Calculated properties

OH-terminated amorphous SiO2 (4.1 OH nm⁻²), intact adsorbed SiH(NMe2)3, surface concentration Γ = 0.69 nm⁻² / r2SCAN on r2SCAN+rVV10 geometries (remark: one small patch, and a learned potential made the glass; the surface is metastable, as it has a lower form) / E_vac(with adsorbate) − E_vac(without adsorbate) -0.63 eV
pristine (0001) facet of β-phase Si3N4, reacted CH4 (split into CH3 (on Si) and H (on N)), surface concentration Γ = 0.67 nm⁻² / r2SCAN on r2SCAN+rVV10 geometries (remark: the surface is metastable, as it has a lower form; other products may be lower) / E_vac(with adsorbate) − E_vac(without adsorbate) -0.23 eV
OH-terminated amorphous HfO2 (6.7 OH nm⁻²), intact adsorbed HNMe2, surface concentration Γ = 0.84 nm⁻² / r2SCAN on r2SCAN+rVV10 geometries (remark: one small patch, and a learned potential made the glass) / E_vac(with adsorbate) − E_vac(without adsorbate) -0.40 eV
clean Si(100)-p(2×2) with buckled dimers, intact adsorbed Si(OEt)4, surface concentration Γ = 0.85 nm⁻² / r2SCAN on r2SCAN+rVV10 geometries (remark: at best metastable, as a reacted form is lower) / E_vac(with adsorbate) − E_vac(without adsorbate) -1.17 eV
amorphous Al2O3 with 7.2 OH per nm², intact adsorbed EtSH, coverage 0.90 per nm² / r2SCAN on r2SCAN+rVV10 geometries (remark: one small patch, and a learned potential made the glass; the surface is metastable, as it has a lower form) / E_vac(with adsorbate) − E_vac(without adsorbate) -0.55 eV
bare non-crystalline InGaZnO4, intact adsorbed ZnMe2, surface concentration Γ = 0.86 nm⁻² / r2SCAN on r2SCAN+rVV10 geometries (remark: one small patch, and a learned potential made the glass; at best metastable, as a reacted form is lower) / E_vac(with adsorbate) − E_vac(without adsorbate) -0.55 eV